yttrium rhodium silicide Y3RhSi3 [P-1], Pt substituting for Rh, sublattice concentration 1/4
functional: DFT (PBEsol)
substitution energy E_sub: -0.28 eV

magnesium nickel oxide Mg7NiO8 [P4/mmm], neutral vacant Mg site (site 1 of 4), periodic cell with 32 atoms
functional: HISS
remark: doubtful
calculated max. energy gap near EF: 1.682 eV

Y-Au-Ga compound Y3Au7Ga4 [P-1], neutral vacant Y site (site 1 of 2), periodic cell with 28 atoms
functional: HSE06 hybrid DFT
DOS within ~0.4 eV of EF: 0.380 states/eV per atom

indium gallium phosphide In2GaP3 [Cm], neutral vacant Ga site (site 1 of 2), 36-atom supercell, elemental reference states
functional: r2SCAN meta-GGA
formation energy E_f: 4.64 eV

Sr-Y-Ga compound SrYGa [P4/nmm], neutral vacant Sr site, periodic cell with 24 atoms
functional: r2SCAN meta-GGA
maximum displacement of a host atom from its unrelaxed position: 0.248 Å

Nb-Rh-Al compound Nb2RhAl3 [P6_3/mmc], (10-10)-oriented surface, 4.5-Å-thick slab
functional: PET-OMat-S (machine-learned potential)
surface energy per unit area: 1.81 J/m2

strontium tungsten oxide SrWO4 [Cmc2_1], (1 1 0)-oriented surface, 7.5-Å-thick slab
functional: BEEF-vdW
remark: doubtful: it includes the strain energy of another functional's geometry
surface energy per unit area: 0.54 J/m2

tantalum tungsten tin sulfide TaW2SnS8, Cl substituting for S (next to 3 W) in a sheet, sublattice concentration 1/32
functional: r2SCAN meta-GGA
remark: doubtful
work function φ: 5.95 eV

platinum tin vanadium selenide PtSn2V2Se10 [Cm], 2D form, 1 monolayer
functional: r2SCAN+rVV10
remark: not the ground state
work function φ: 5.91 eV

WTi2SiC4 [Pm], P substituting for C (next to 1 Si, 2 Ti and 1 W), sublattice concentration 1/16
functional: r2SCAN+D3(BJ)-ATM
DOS within ~0.4 eV of EF: 0.326 states/eV per atom

Co-Ni-Ga compound Co2NiGa3 [P-3m1], (10-10)-oriented surface, 7.0-Å-thick slab
functional: DFT (PBEsol)
surface energy per unit area: 1.76 J/m2

Sr2Rh4NiSb3 [P-4m2], neutral Sb vacancy (4-fold site), 30-atom cell, from the pure elements
functional: r2SCAN meta-GGA
formation energy E_f: 2.83 eV

In-Al compound In8Al, slab cut parallel to the (100) plane, t ≈ 10 Å, outermost In atoms replaced with Ga
functional: DFT (PBEsol)
work function φ: 3.97 eV

MgI2 [P3m1], sheet, 1 layer
functional: rVV10
IP: 6.49 eV

A15 Nb3Pt [Pm-3n]
functional: GAM
remark: doubtful: it includes the strain energy of another functional's geometry
enthalpy of formation: -0.29 eV atom⁻¹

Mo2STe3 [C2/m], 2D form, 4-layer-thick film
functional: r2SCAN+rVV10
IP: 4.51 eV

Mg-La-Sn compound MgLa2Sn9 [P4/mmm]
functional: r2SCAN+SOC
DOS within ~0.4 eV of EF: 0.471 states/eV per atom

rock-salt CrN [Fm-3m], Al substituting for Cr, 25% Al
functional: r2SCAN meta-GGA
remark: not the ground state
DOS within ~0.4 eV of EF: 0.272 states/eV per atom
spin polarization near EF: 82.27 %
net μ_spin per cell: 8.941 μB
maximum site-projected spin moment: 2.609 μB

Y-Pd-Al compound YPd2Al3 [P6/mmm], neutral vacant Pd site, periodic cell with 54 atoms
functional: r2SCAN meta-GGA
DOS within ~0.4 eV of EF: 0.401 states/eV per atom

potassium calcium arsenide KCaAs [P4/nmm], (1 0 0)-oriented surface, 12.7-Å-thick slab
functional: r2SCAN meta-GGA
IP: 3.53 eV

W2MoGe3Si3 [Cm], neutral vacant Ge site (next to 2 Ge, 2 Mo, 3 Si and 3 W), periodic cell with 27 atoms
functional: DFT (PBEsol)
DOS within ~0.4 eV of EF: 0.346 states/eV per atom

NiGeO3 [R-3], (0001)-oriented surface, 13.6-Å-thick slab
functional: rigid-ion Morse (force field)
surface energy per unit area: 1.24 J/m2

titanium zinc indium nitride Ti4ZnInN2 [P-6m2], neutral Zn-on-In antisite defect, 32-atom supercell, elemental reference states
functional: r2SCAN meta-GGA
formation energy E_f: 0.06 eV

Sn2Ge3C [Imm2], (1 0 0)-oriented surface, 7.8-Å-thick slab
functional: DFT (PBEsol)
IP: 4.39 eV